First-principles data

a-In–Ga–Zn–O with cation ratio In:Ga:Zn = 2:1:1, O atom (bonded to 2 In, 1 Ga and 1 Zn; 3.29 Å from the defect) at interstitial H (charge +1; as a hydroxyl; nearest metals In at 2.6 Å, Ga at 2.6 Å, In at 2.7 Å, Ga at 2.8 Å and In at 2.8 Å) by DFT-r2SCAN (remark: such values missed their lab check; a learned potential made the glass) → ¹⁷O C_Q 2.57 MHz, EFG asymmetry parameter η 0.89
a-In-Ga-O (cation ratio In:Ga = 2:1), O atom (bonded to 2 In and 1 Ga at 1.85 to 2.25 Å), defect-free, melt-quenched sample 1 by r2SCAN with semicore states (remark: such values missed their lab check; a learned potential made the glass) → ¹⁷O C_Q -2.46 MHz
4-layer stack of BN in Ab Bc Ca Ab stacking, atomic planes listed from the bottom, A/B/C for anions and a/b/c for cations by DFT (LDA) (remark: not checked against measurements) → average electrostatic potential at the atoms of layer 2 relative to those of layer 1 (layers numbered from the bottom) 163.2 mV, average electrostatic potential at the atoms of layer 3 relative to those of layer 2 (layers numbered from the bottom) 147.5 mV, average electrostatic potential at the atoms of layer 4 relative to those of layer 3 (layers numbered from the bottom) 131.3 mV
NH2 adsorbed on Ir(111) already carrying 5.8 NH adsorbates per square nanometre, 1.03 nm² of surface per periodic cell by rev-vdW-DF2 (remark: this method missed its lab check on clean surfaces) → ΔE_form (ref. NH3(g) and H2(g)) 0.17 eV, change in E_ads with respect to the pristine surface (positive = less strongly bound) 0.67 eV